r2SCAN50 predicts that scheelite-type WBaO4 (C2/c symmetry prior to optimization) (remark: doubtful: a label or description may not fit the structure that was computed) has a calculated bandgap energy of 9.5 eV. MS0 predicts that CrWSi4C6 in P3m1 (under biaxial strain of +2.4% in the (0001) plane, other dimensions fixed) has a calculated bandgap energy of 0.0 eV. PBEsol gives SnCo2Ce2GeH2 in P4mm a calculated bandgap energy of 0.0 eV. HSE06+D3(BJ) predicts that TaZrSTe3 in P3m1 has a calculated bandgap energy of 0.0 eV.